First-principles data

* Ti2VCN2 (space group I4mm), Vac_{V} (q = 0), 30-atom cell, μ_i = μ_i(pure element): r2SCAN E_f 2.17 eV
* zirconium aluminum oxide Zr3AlO (space group Cmcm), V_{Zr} (q = 0) (15-fold site), 30-atom cell, μ_i = μ_i(pure element): r2SCAN+SOC E_f 2.74 eV
* Ba-Pt-Pd compound BaPt4Pd8 (space group C2/m), Ar_{i} (q = 0), 26-atom cell, μ_i = μ_i(pure element): HSE06 (remark: doubtful: it includes the strain energy of another functional's geometry) E_f 4.36 eV
* hafnium niobium telluride HfNbTe4 (space group P-3m1), V_{Nb} (q = 0), 24-atom cell, μ_i = μ_i(pure element): r2SCAN+D3(BJ) E_f 2.49 eV
* Mg2Zn4S5Se (space group Cm), V_{S} (q = 0) (site 3 of 5), 36-atom cell, μ_i = μ_i(pure element): r2SCAN E_f 4.11 eV
* Ag3SbF12 (space group P-1), neutral F vacancy (site 2 of 6), 32-atom cell, from the pure elements: r2SCAN E_f 1.88 eV
* β-LiFePO4, V_{O} (q = 0) (3-fold site), 28-atom cell, μ_i = μ_i(pure element): r2SCAN+rVV10 (remark: doubtful: it includes the strain energy of another functional's geometry) E_f 4.90 eV
* Sr-Mg-Al compound Sr4Mg3Al (space group P4/mmm), V_{Sr} (q = 0) (8-fold site), 32-atom cell, μ_i = μ_i(pure element): PBEsol E_f 1.36 eV
* barium copper nitride BaCuN (space group P42/mmc), V_{Cu} (q = 0), 24-atom cell, μ_i = μ_i(pure element): r2SCAN E_f 1.06 eV
* La-Pd-Zn compound La2Pd5Zn2 (space group P4/mmm), V_{Zn} (q = 0), 36-atom cell, μ_i = μ_i(pure element): r2SCAN (remark: doubtful) E_f 1.20 eV
* indium aluminum arsenide In5Al2As7 (space group I-4m2), V_{As} (q = 0) (site 3 of 4), 28-atom cell, μ_i = μ_i(pure element): r2SCAN+D3(BJ) E_f 3.30 eV
* In7GaAs5Sb3 (space group R3m), As_{In} (q = 0) (site 5 of 7), 48-atom cell, μ_i = μ_i(pure element): LDA (remark: doubtful: it includes the strain energy of another functional's geometry) E_f 1.72 eV
* La10In3Sb3 (space group P-62m), neutral In-on-La antisite (14-fold site), 32-atom cell, from the pure elements: r2SCAN+rVV10 E_f 0.58 eV
* Y-Au-Ga-Al compound YAu2GaAl (space group P4/nmm), V_{Al} (q = 0), 30-atom cell, μ_i = μ_i(pure element): r2SCAN E_f 2.15 eV
* Cs5HF4 (space group I4/m), H_{i} (q = 0), 30-atom cell, μ_i = μ_i(pure element): HSE06 (remark: doubtful: it includes the strain energy of another functional's geometry) E_f 1.48 eV
* neptunium boride NpB6 (space group P4/mmm), V_{B} (q = 0) (site 2 of 2), 28-site supercell, μ_B at the B-rich limit: PBEsol E_f 1.45 eV
* ordered In0.25Ga0.75Se (space group Pmm2), V_{Se} (q = 0) (site 1 of 4), 32-atom cell, μ_i = μ_i(pure element): LDA (remark: doubtful: it includes the strain energy of another functional's geometry) E_f 3.15 eV
* zirconium titanium molybdenum nitride Zr3TiMo2N6 (space group P-1), V_{N} (q = 0) (next to 2 Mo, 1 Ti and 3 Zr), 36-atom cell, μ_i = μ_i(pure element): PBEsol E_f 3.19 eV
* Ta2W2Se5Te3 (space group P1), V_{W} (q = 0) (next to 3 Se and 3 Te), 24-atom cell, μ_i = μ_i(pure element): PET-MAD-S 1.6 (machine-learned potential) (remark: doubtful: it includes the strain energy of another functional's geometry) E_f 2.13 eV
* In3Al3PAs5 (space group R3), Al_{i} (q = 0), 24-atom cell, μ_i = μ_i(pure element): PBEsol E_f 2.12 eV
* SrLaAg10 (space group Pmmm), neutral La interstitial, 24-atom cell, from the pure elements: HSE06 (remark: doubtful: it includes the strain energy of another functional's geometry) E_f 1.74 eV
* MgCdSSe (space group Cm), V_{Se} (q = 0) (next to 3 Cd and 1 Mg), 36-atom cell, μ_i = μ_i(pure element): r2SCAN E_f 3.10 eV
* cobalt ruthenium phosphide CoRuP2 (space group P21/m), P_{Co} (q = 0), 32-atom cell, μ_i = μ_i(pure element): PBEsol E_f 2.84 eV
* ordered Cd0.75Zn0.25S (space group P3m1), V_{Cd} (q = 0) (site 1 of 6), 48-atom cell, μ_i = μ_i(pure element): r2SCAN+D3(BJ)-ATM E_f 4.48 eV
* Ba2SrUO6 (space group R-3), neutral Ba vacancy, 30-atom cell, from the pure elements: MACE-MPA-0 (machine-learned potential) E_f 7.06 eV
* CaLaPTe (space group R3m), La_{Ca} (q = 0), 28-atom cell, μ_i = μ_i(pure element): SevenNet-l3i5 (machine-learned potential) E_f -0.61 eV
* Ir-Rh-Al compound Ir2RhAl3 (space group P4/mmm), V_{Rh} (q = 0), 24-atom cell, μ_i = μ_i(pure element): r2SCAN+SOC E_f 2.22 eV
* SnPt2SSe5 (space group P3m1), V_{Se} (q = 0) (site 2 of 5), 36-atom cell, μ_i = μ_i(pure element): HSE06+D3(BJ) (remark: doubtful: it includes the strain energy of another functional's geometry) E_f 2.70 eV
* PdGeTe (space group P213), V_{Pd} (q = 0), 24-atom cell, μ_i = μ_i(pure element): rev-vdW-DF2 (remark: doubtful: it includes the strain energy of another functional's geometry) E_f 2.06 eV
* melilite-type Sr2MnGe2O7, V_{O} (q = 0) (site 1 of 3), 48-atom cell, μ_i = μ_i(pure element): r2SCAN E_f 3.67 eV
* Mg5AgSn4 (space group P4/mmm), neutral Mg-on-Sn antisite (site 1 of 2), 40-atom cell, from the pure elements: r2SCAN+SOC (remark: doubtful: it includes the strain energy of another functional's geometry) E_f -0.12 eV
* TiNbCAs (space group P-3m1), neutral C-on-Ti antisite, 32-atom cell, from the pure elements: r2SCAN+rVV10 E_f 7.52 eV